{"compound": "MgGa2HfO6", "space_group": "R3", "system": "-2.4% uniaxial strain along [11-20]", "method": "DFT-PBEsol", "static dielectric constant ε0": 15.6}
{"compound": "Al5P3Sb2", "space_group": "I-4m2", "method": "DFT-PBEsol", "remark": "doubtful", "static dielectric constant ε0": 12.0}
{"compound": "Al4SiO8", "space_group": "C2/m", "method": "DFT-PBEsol", "static dielectric constant ε0": 8.8}
{"compound": "YTlSSe", "space_group": "P-6m2", "method": "DFT-r2SCAN", "static dielectric constant ε0": 22.0}
{"compound": "orthorhombic LaYO3", "space_group": "Pnma", "method": "DFT-PBEsol", "static dielectric constant ε0": 42.3, "expt.": "LaYO3 (Pnma): static permittivity 29 (film, La2O3 and Y2O3 combined 1:1)"}
{"compound": "Na5CuSbAs", "space_group": "R3m", "method": "DFT-PBEsol", "remark": "doubtful", "static dielectric constant ε0": 21.7}
{"compound": "NaGaIn2I6", "space_group": "R-3", "method": "DFT-PBEsol", "remark": "doubtful", "static dielectric constant ε0": 16.2}
{"compound": "Li2ClI", "space_group": "I-42d", "system": "under biaxial strain of +1.5% in the (001) plane", "method": "DFT-r2SCAN", "static dielectric constant ε0": 5.1}
{"compound": "SrCaHf3O8", "space_group": "Cm", "method": "DFT-PBEsol", "static dielectric constant ε0": 15.4}
{"compound": "CaSiN2", "space_group": "I-42d", "method": "DFT-PBEsol", "static dielectric constant ε0": 14.9}
{"compound": "Li2TlPO4", "space_group": "I-42m", "method": "DFT-r2SCAN", "static dielectric constant ε0": 13.0}
{"compound": "InGa2Al2As5", "space_group": "I-4m2", "method": "DFT-PBEsol", "remark": "doubtful", "static dielectric constant ε0": 15.4}
{"compound": "Ga5Al3N8", "space_group": "P3m1", "method": "DFT-r2SCAN", "static dielectric constant ε0": 9.2}
{"compound": "NaNbO2", "space_group": "R3m", "method": "DFT-r2SCAN", "static dielectric constant ε0": 10.6}
{"compound": "ilmenite-type NaNbO3", "system": "under biaxial strain of +1% in the (0001) plane", "method": "DFT-r2SCAN", "static dielectric constant ε0": 14.5, "expt.": "unstrained NaNbO3 (perovskite, Pbcm): static permittivity 350"}
{"compound": "α-RbN3", "space_group": "I4/mcm", "method": "DFT-PBEsol", "static dielectric constant ε0": 5.8}
{"compound": "BaSrO4", "space_group": "Cmmm", "system": "+1% biaxial strain in the (100) plane", "method": "DFT (LDA)", "static dielectric constant ε0": 20.9}
{"compound": "CsGaH4", "space_group": "F-43m", "method": "DFT-PBEsol", "static dielectric constant ε0": 5.5}
{"compound": "In3AsS3", "space_group": "Cm", "method": "r2SCAN+D4", "remark": "doubtful", "static dielectric constant ε0": 12.7}
{"compound": "Cs2GeF4Br2", "space_group": "I4/mmm", "method": "DFT-PBEsol", "static dielectric constant ε0": 5.0}
{"compound": "Y2InCu3O6", "space_group": "C2/m", "system": "at p = 8 GPa", "method": "DFT-PBEsol", "static dielectric constant ε0": 10.2}
{"compound": "Al4P2AsSb", "space_group": "I-42m", "method": "DFT-PBEsol", "remark": "doubtful", "static dielectric constant ε0": 11.7}
{"compound": "FrScS2", "space_group": "P63/mmc", "method": "DFT-r2SCAN", "static dielectric constant ε0": 14.6}
{"compound": "orthorhombic-II HfO2", "system": "under biaxial strain of +2.4% in the (001) plane, other dimensions fixed", "method": "DFT-PBEsol", "static dielectric constant ε0": 36.0, "expt.": "unstrained HfO2 (phase not stated): static permittivity 25 (298 K)"}
{"compound": "Li4Ag4Se3S", "space_group": "Cm", "method": "DFT-r2SCAN", "remark": "doubtful", "static dielectric constant ε0": 11.8}
{"compound": "Mg2BeHgZn2TeS5", "space_group": "P1", "method": "DFT-r2SCAN", "static dielectric constant ε0": 9.6}
{"compound": "SrAcGaO4", "space_group": "I4mm", "method": "DFT-r2SCAN", "static dielectric constant ε0": 22.1}
{"compound": "InGaAl4P6", "space_group": "P3m1", "system": "-3% biaxial strain in the (0001) plane", "method": "DFT-PBEsol", "static dielectric constant ε0": 11.1}
{"compound": "Cs2Bi2O5", "space_group": "P1", "system": "-1.5% uniaxial strain parallel to [100]", "method": "DFT-PBEsol", "static dielectric constant ε0": 12.9}
{"compound": "Ba4Se3Te", "space_group": "I4/mmm", "system": "+1% uniaxial strain parallel to [110]", "method": "DFT-PBEsol", "static dielectric constant ε0": 14.7}
{"compound": "AgInGeS4", "space_group": "I-4", "method": "DFT-r2SCAN", "static dielectric constant ε0": 8.9}
{"compound": "Ca4N2ClI", "space_group": "R-3m", "method": "r2SCAN+D4", "static dielectric constant ε0": 12.8}